Computed values

| compound | space group | case | theory | M_tot per cell [Bohr magnetons] | largest on-site spin moment [Bohr magnetons] |
|---|---|---|---|---|---|
| monoclinic AgNCO | P2_1/m, No. 11 | tantalum atom occupying a silver lattice site (Ta(Ag)), 1 in every 8 substituted | r2SCAN | 2 | 0.725 |